Q: What does r²SCAN on HSE06 geometries give for magnesium replacing gallium next to aluminum replacing gallium in gallium mononitride (GaN) (q = 0, S = 1/2, approximately C1 symmetry) (remark: may not be the lowest state of this charge; not fully relaxed; the cell is far too small for this state)?
A: The total spin-up minus spin-down population of the Al atoms is 0.00 electrons, the total spin-up minus spin-down population of the Ga atoms is -0.05 electrons, the total spin-up minus spin-down population of the Mg atoms is 0.00 electrons and the total spin-up minus spin-down population of the N atoms is 1.04 electrons.

Task: estimate the DFT (r2SCAN) result for interstitial vanadium diffusion in orthorhombic zirconium disilicide (ZrSi2) (Cmcm) (axis convention c < a < b).
Answer: q_Bader(V) at the transition state 0.58 e, transition-state vanadium magnetic moment 1.32 μ_B, relaxation volume at the saddle point 17.1 Å³, closest V-Si contact in the saddle-point configuration 2.37 Å and closest V-Zr contact in the saddle-point configuration 2.69 Å

Q: What does HISS give for a vacant oxygen site next to silver replacing zinc in zinc monoxide (ZnO) (total magnetization (μB): 1 for q = 0, 0 for q = -1) (remark: one charge is never the lowest (negative U))?
A: The ΔQ in the one-dimensional configuration coordinate diagram (0/-1) is 3.90 amu^½ Å and the maximum ionic displacement between the 0 and -1 charge states is 0.28 Å.

Q: What does HISS give for interstitial hydrogen next to iron replacing gallium in monoclinic gallium sesquioxide (at the Ga site with 6 O neighbors (average distance 2.00 Å), spin moment 5 μB in the +1 charge state and 4 μB in the 0 charge state, with the +1 charge state in a metastable structure) (remark: such values missed their lab check)?
A: The vertical emission energy for radiative electron capture at charge state +1 is 0.94 eV and the Franck-Condon photoionization energy for electron release from charge 0 is 3.13 eV.

Q: What does PBEsol on rescaled r²SCAN geometries give for B(i) migration in cubic cobalt monosilicide (CoSi) (P213) (remark: not checked against measurements)?
A: The migration barrier for 3D diffusion without ZPE correction is 1.59 eV and the 3D diffusion barrier with r2SCAN zero-point correction is 1.55 eV.

Q: What does r²SCAN molecular dynamics give for the recoil ejection of HfCl2 from the surface of amorphous HfO2 with 6.7 OH per nm², then modified (added HCl: 5.0 per nm²) (kick along the outward normal to the group HfCl2 as a whole, which has 4 Hf-O and 1 Hf-Cl bonds to the surface and whose Hf lies 1.85 Å below the highest atom, 1.19 nm² cell at 0 K, one trajectory after a recoil of 7.127 eV, the departing fragment being the kicked atoms with any ligands that hung on them, less any that have broken away) (remark: may be off, as the trajectory didn't conserve energy well; a learned potential made the glass)?
A: The rise of the departing fragment at 23.8 fs is 0.53 Å, the rise of the departing fragment at 52.3 fs is 1.02 Å, the rise of the departing fragment at 94.3 fs is 1.51 Å, the rise of the departing fragment at 158.8 fs is 2.01 Å, the rise of the departing fragment at 229.3 fs is 2.51 Å and the rise of the departing fragment at 307.3 fs is 3.01 Å.

Task: estimate the ωB97X-D3(BJ) result for the gas-phase reaction BCl(CH3)2 + HCl → BCl2CH3 + CH4.
Answer: B–C bond distance (reacting bond, first reactant) 1.56 Å, Mayer's bond order for the reacting boron-carbon bond in the first-listed reactant 1.20, atomic charge of B in the first reactant from Hirshfeld population analysis 0.20 e, H–Cl bond length (reacting bond, second reactant) 1.28 Å and Mayer bond order in reactant 2 of the H–Cl bond involved in the reaction 0.99

Q: What does DFT (r2SCAN) give for sodium replacing zinc in zincblende zinc monosulfide (F-43m) (charge state -1) (remark: such values missed their lab check, which had only other elements)?
A: The initial-state S 2p BE shift vs. the perfect crystal (avg. of 4 atoms, 2.6 Å from defect center) is -1.13 eV and the initial-state Zn 2p BE shift vs. the perfect crystal (avg. of 12 atoms, 3.8 Å from defect center) is -0.45 eV.